Computed values

We ran GW (G0W0 from PBE) on ordered AgBTe₀.₂₅S₀.₂₅Se₁.₅ (P1) and found that its median energy of the optical transitions is 5.457 eV. When a (010)-oriented surface of CuIrMg₃ (Cmcm) (16.4 Å thick) is calculated with r2SCAN+SOC (remark: doubtful: it includes the strain energy of another functional's geometry), the surface energy is 0.58 J/m2. We ran r2SCAN on a neutral tellurium-on-selenium antisite in SnPb₃SeTe₃ (Pmm2) (32-atom supercell) and found that its mean outward shift of the defect site's first shell of neighbours is 0.083 Å and its largest shift of a host atom is 0.177 Å. When Ni₅Co (P6̄m2) is calculated with r2SCAN, the transverse speed of sound in a polycrystal is 3.241 km/s and the elastic Debye temperature is 491.6 K. We ran r2SCAN on platinum replacing titanium (8-fold site) in Ti₅Ge₃ (P6₃/mcm) (site fraction 1/20) and found that its substitution energy is 0.95 eV. We ran r2SCAN on MnFe3Ni (I4mm) and found that its density of states within about 0.2 eV of the Fermi level is 0.736 states/eV per atom, its spin polarisation near the Fermi level is -60.58 % and its largest spin moment on one atom is 3.349 μB. When a two-dimensional structure of ScSbSe₂Te (Cm) (thickness of 2 layers) is calculated with r2SCAN+D3(BJ), the cleavage energy is 0.41 J/m2. We ran HSE06 on silver replacing copper in Ti₂CuTe₄ (I4₁/amd) (site fraction 1/4) (remark: doubtful: it includes the strain energy of another functional's geometry) and found that its substitution energy is -0.08 eV. When titanium replacing indium in AlGaInN₃ (P6₃mc) (site fraction 1/8) is calculated with SevenNet-0 (machine-learned potential), the substitution energy is -3.94 eV. We ran HSE06 on a (010)-oriented surface of SnAg₂Te₃ (Fdd2) (6.8 Å thick) (remark: doubtful: it includes the strain energy of another functional's geometry) and found that its surface energy is 0.30 J/m2. We ran PBEsol on Au4In2SnSb (Pmm2) (remark: doubtful: the cell and its end members may not have kept one structure) and found that its energy of mixing from Au4In3Sb and Au4Sn3Sb in the Pmm2 structure is 2.821 meV/atom. When cobalt phosphoselenide (CoPSe) (Pbca) is calculated with r2SCAN+rVV10, the computed smallest direct gap is 1.157 eV.